tetragonal In3PtSr (space group I4mm) by isotropic Eliashberg theory in r²SCAN → superconducting critical temperature Tc (isotropic Migdal–Eliashberg, r2SCAN) 0.5 K